Computed values

the aqueous Si-Si bond oxidation reaction Si(SiH3)(OH)2-SiH3 + H2SO5 (cluster model of silicon) (+3 explicit H2O, [preassociated etchant] = 1 M, one-step oxidation) was studied in r2SCAN-D4/SMD//B3LYP-D4 (remark: this method missed its lab check), where its free-energy barrier relative to infinitely separated reactants, 2 Si-O bonds form, Si-Si breaks, O-O breaks, 2 H transfers, 25 °C equals 66.1 kJ/mol.

Within r2SCAN-D4/SMD//B3LYP-D4, the aqueous hydrolysis by water of the Ti-O bond in the titanium silicate cluster model TiF3-OSi(OH)3 (hydrolysis pathway, in pure water, 3 extra water molecules treated explicitly) (remark: this method missed its lab check; no saddle was found, so a constrained structure stands in for it; includes the metal's uptake of water; the metal may hold too few waters; forms with a further bridge, which can be much lower, were left out) is found to have a ΔG‡ (Ti–O cleavage, 25 °C, vs. separated reactants) of -11.7 kJ/mol.